DFT results

FeSi-type OsSi (P2₁3, no. 198), compare: mixture / RPBE / DFT-RPBE band gap energy Eg 0.50 eV; vs experimental value: band gap = 0.34 eV (direct)
ScInTe₂ (R3̄m, no. 166), compare: mixture / RPBE / DFT-RPBE band gap energy Eg 0.00 eV
BaPd (P6₃/mmc, no. 194), compare: structure / RPBE / DFT-RPBE band gap energy Eg 0.00 eV
ScCuSb (F4̄3m, no. 216), compare: mixture / RPBE / DFT-RPBE band gap energy Eg 0.00 eV
LaCo₄B (P6/mmm, no. 191), compare: mixture / RPBE / DFT-RPBE band gap energy Eg 0.00 eV
Mn₁₅FeV₄N₂₀ (P4/m, no. 83), compare: mixture / RPBE / DFT-RPBE band gap energy Eg 0.00 eV
ordered CoGe₀.₅Si₀.₅ (P2₁, no. 4), compare: mixture / RPBE / DFT-RPBE band gap energy Eg 0.00 eV
L21 Co₂HfSi, compare: mixture / RPBE / DFT-RPBE band gap energy Eg 0.00 eV
LaCeO2 (P-6m2), compare: mixture / RPBE / DFT-RPBE band gap energy Eg 0.00 eV
Ag₄Ru₄O₁₃ (P2/c, no. 13), compare: elements / RPBE / DFT-RPBE band gap energy Eg 0.00 eV